Calculated properties

Q: What does rev-vdW-DF2 give for CHCHCHCHCCHO adsorbed on Ir(211)?
A: The shortest bond from adsorbate C to surface Ir is 2.04 Å, the shortest bond from adsorbate O to surface Ir is 2.08 Å, the longest C-C bond length within the adsorbate is 1.48 Å and the C-O bond length within the adsorbate is 1.28 Å.

Task: estimate the r2SCAN on r2SCAN+rVV10 geometries result for a surface Hf atom (bonded to 6 O, and to N of the adsorbate; 1.6 Å below the adsorbate-free surface's top heavy atom) beside the adsorbed product of the step (O)2Hf(NMe2)2* + H2O → (O)2Hf(NMe2)(OH)* + HNMe2 (earlier: Hf(NMe2)4 binds at O-H and loses NMe2 as HNMe2, then the grafted group loses NMe2 as HNMe2 to another O-H) on hydroxylated monoclinic HfO2(-111), with 2.3 terminal OH and 2.3 bridging OH per nm² (coverage 0.76 per nm²) (remark: the product may have lower forms).
Answer: Bader charge of Hf (ground state) 2.62 e and Bader charge of Hf (with the core hole, counting its charge) 2.73 e

Task: estimate the r2SCAN result for an O atom (bonded to 4 In; 3.03 Å from the defect) at an O vacancy holding one H (charge +1; as H on metal; the missing O was bonded to 2 In and 1 Ga; nearest metals Ga at 2.0 Å, In at 2.1 Å, In at 2.7 Å, Ga at 3.0 Å and Zn at 3.3 Å) in low-density amorphous InGaZnO4 (5.53 g/cm³) (remark: not checked against measurements; a learned potential made the glass; without the cell's charged background, about 0.2 eV higher per unit of positive charge; with the core hole its sign may differ).
Answer: initial-state O 1s binding-energy shift (relative to its element's mean in the defect-free film) -0.10 eV and initial-state O 1s binding-energy shift (relative to the same atom without the defect) 0.12 eV

Q: What does r2SCAN give for an O atom (bonded to 1 In, 1 Ga and 1 Zn; 3.93 Å from the defect) at an O vacancy (charge +2; the missing O was bonded to 4 In; nearest metals In at 1.7 Å, In at 2.1 Å, In at 2.3 Å, In at 2.5 Å and Zn at 3.2 Å) in amorphous In-Ga-Zn-O (In:Ga:Zn = 5:1:6) (remark: such values missed their lab check; a learned potential made the glass; includes a lasting rearrangement of the glass)?
A: The quadrupole coupling C_Q of ¹⁷O is 4.21 MHz and the field-gradient asymmetry η is 0.78.

Q: What does rev-vdW-DF2//r2SCAN+rVV10 give for the etch step (*Ge)(*GeH)(*Si)SiH + H2O(g) + H2O(g) → (*Ge)(*GeH)(*Si)Si(OH) + H2(g) + H2O(g) (H2O replacing H, with a second H2O as the proton's relay) on 2×1-reconstructed Si0.5Ge0.5(100) surface, one H per dimer atom (reactant-state bonds at one Si centre: r(Si–H) = 1.49 Å, r(Si–Si) = 2.36 Å, r(Si–Ge) = 2.40/2.45 Å, cell area = 1.22 nm²) (remark: not checked against measurements; one random arrangement of the alloy)?
A: The co-adsorption energy of both molecules before reaction (negative if bound) is -0.55 eV, the reaction energy (from the separated reactants to the separated products) is -0.60 eV, the reaction energy (from the separated reactants to the adsorbed products, before desorption) is -1.03 eV and the desorption energy of both gaseous products is 0.43 eV.

Task: estimate the ωB97M-V/C-PCM//B3LYP-D4 result for the aqueous oxidation of the Ge-H bond of GeH(GeH3)2-H (a cluster model of germanium) by H2O2 (2 further explicit waters, etchant at 1 mol/L, one-step oxidation) (remark: this method missed its lab check).
Answer: Gibbs energy of the reactant complex relative to the separated reactants (25 °C) 45.3 kJ/mol and Gibbs energy of the product complex relative to the separated reactants (25 °C) -326.3 kJ/mol

Task: estimate the HSE06 ΔSCF on r2SCAN+rVV10 geometries result for a C atom (in C4H13MoN2; bonded to 3 H and N; 1.8 Å above the adsorbate-free surface's top heavy atom; one of 2 alike) of the adsorbed product of the step O-Mo(NMe2)3* → O-MoH(NMe2)2* + MeN=CH2 (earlier: Mo(NMe2)4 binds at O-H and loses NMe2 as HNMe2) on α-cristobalite SiO2 (101) with silanol number α_OH = 4.9 nm⁻² (single silanols) (adsorbed at a surface density of 0.61 × 10¹⁴ per cm²) (remark: not checked against measurements; not fully relaxed in its magnetic state; the product may have lower forms).
Answer: core-level C 1s binding-energy shift (relative to C bonded to 3 H and N in gaseous Mo(NMe2)4) 0.21 eV

Task: estimate the PBEsol result for Cu3P (#164) (structure optimized with r2SCAN) (remark: the lattice has imaginary phonons at 295 K in one or more functionals).
Answer: product ρλ of resistivity and mean free path (constant mean free path, along a) 12.2 ×10⁻¹⁶ Ω m², product ρλ of resistivity and mean free path (constant mean free path, along c) 15.8 ×10⁻¹⁶ Ω m² and product ρλ of resistivity and mean free path (constant mean free path, from the conductivity's mean over directions) 13.2 ×10⁻¹⁶ Ω m²

Task: estimate the rev-vdW-DF2//r2SCAN+rVV10 result for the reaction HF(g) → F(surface) + 1/2 H2(g) on initially clean W(110) after adsorption of 28.3 F atoms per nm² (surface area of 0.85 nm² per cell) (remark: r2SCAN+rVV10 missed its lab check; a rebuilt layer, which a real surface needn't reach).
Answer: mean reaction energy (from zero up to this coverage) -0.80 eV

Task: estimate the optB88-vdW//rev-vdW-DF2 result for Ta(CH3)Br4* dissociation to TaBr4* + CH3* on Al3Ta(110)-Al (remark: this method puts whole depositions too far uphill).
Answer: reaction energy (each species adsorbed separately) -0.94 eV

Task: estimate the r2SCAN+rVV10 result for perovskite BaTiO3 with 2 substitutional La_Ba and 1 V_Ba in 8 formula units (most stable ordering identified (Cm), optimized at zero stress) (remark: not checked against measurements).
Answer: largest displacement of O from its ideal site 0.18 Å

Task: estimate the r2SCAN+rVV10 result for the etch step *AlF3 + HCl(g) → *AlF3-Cl + H (on 1 O) (HCl splitting its H-Cl bond) on fluorinated α-Al2O3(0001), with 15.3 bridging F per nm² (surface area of 1.37 nm² per cell).
Answer: zero-point correction to the activation barrier (from the adsorbed state) -0.02 eV, zero-point correction to the transition-state energy (relative to the separated reactants) 0.01 eV and zero-point correction to the adsorption energy before reaction 0.02 eV

Task: estimate the scalar-relativistic r2SCAN result for an isolated pair of neutral Y and Re atoms (lowest electronic state found, the interaction energy over the bare nuclei's repulsion) (remark: not checked against measurements).
Answer: screening function (0.8 Å apart) 0.0115, screening function (0.9 Å apart) 0.00780 and screening function (1 Å apart) 0.00526

Q: What does HSE06 give for the point defect In_Ge in Ge (remark: an unsure finite-size correction; spin-orbit coupling matters here, and is left out; may be too deep; this method missed its lab check)?
A: The transition level above valence band (0/-1) is 0.08 eV and the transition level below conduction band (0/-1) is 0.68 eV.
When Ge (Fd-3m) is measured, the defect level above the valence band is 0.011 eV (for In, acceptor, substitutional). When Ge (diamond, Fd-3m) is measured, the defect level above the valence band is 0.011 eV (for In, acceptor).

Q: What does r2SCAN+rVV10 in VASP give for a single Si adatom on Si(111), with one H on each top Si atom (remark: this method missed its lab check on barriers; it has partly or wholly broken a bond of the surface)?
A: The hopping diffusion barrier in the easiest direction is 1.233 eV.

Q: What does r2SCAN+rVV10 on rescaled rev-vdW-DF2 geometries give for substitutional Al at a lattice site 2.3 Å below the stepped Mo(321) surface (remark: the same calculation in rev-vdW-DF2 missed its lab check on pure metals)?
A: The substitution energy (Al taken from solid Al, Mo returned to solid Mo) is -0.52 eV and the segregation energy (from the like site 4.0 Å deep, negative if this site is favored) is 0.04 eV.